Computed values

optB88-vdW run on Se2Te2TiZr [Pm] finished: N(E) within ~0.2 eV of EF = 0.317 states/eV per atom
DFT (PBEsol) run on CsCl-type CoSi (110) surface, 9.7 Å film finished: N(E) within ~0.2 eV of EF = 0.642 states/eV per atom, spin polarization near the Fermi level = -0.68 %, largest single-site spin moment (m_max) = 0.538 μ_B
DFT (PBE) run on CrGe2Mn (110) surface [Fm-3m], 8.2 Å film finished: N(E) within ~0.2 eV of EF = 0.630 states/eV per atom, spin polarization near the Fermi level = -20.46 %, largest single-site spin moment (m_max) = 2.953 μ_B
DFT-LDA run on FeNiPd (010) surface [Imm2], 8.8 Å film finished: N(E) within ~0.2 eV of EF = 1.091 states/eV per atom, spin polarization near the Fermi level = -67.58 %, largest single-site spin moment (m_max) = 2.977 μ_B
r2SCAN+D4 run on Cu4Zn (110) surface [I4/m], 8.2 Å film finished: N(E) within ~0.2 eV of EF = 0.309 states/eV per atom
DFT (PBEsol) run on ordered W0.5Mo0.5N (11-20) surface [P3m1], 7.3 Å film finished: N(E) within ~0.2 eV of EF = 0.470 states/eV per atom
RPBE run on Fe2Pt3Ni [P2/m], (001) surface, 13.2 Å film finished: N(E) within ~0.2 eV of EF = 1.002 states/eV per atom, spin polarization near the Fermi level = -60.19 %, largest single-site spin moment (m_max) = 3.107 μ_B
DFT (PBE) run on BaSr [Cmmm], (010) surface, 13.4 Å film finished: N(E) within ~0.2 eV of EF = 1.197 states/eV per atom
r2SCAN+rVV10 run on ClY [R-3m], two-dimensional crystal, 2 layers finished: N(E) within ~0.2 eV of EF = 1.799 states/eV per atom
DFT (PBE) run on Co3Pd (100) surface [Imm2], 3.9 Å film finished: N(E) within ~0.2 eV of EF = 1.167 states/eV per atom, spin polarization near the Fermi level = -71.07 %, largest single-site spin moment (m_max) = 1.994 μ_B
revPBE run on TiMo [Cmmm], (010) surface, 13.9 Å film finished: N(E) within ~0.2 eV of EF = 1.272 states/eV per atom
DFT (PBE) run on gamma AlTi (110) surface, 11.9 Å film finished: N(E) within ~0.2 eV of EF = 0.912 states/eV per atom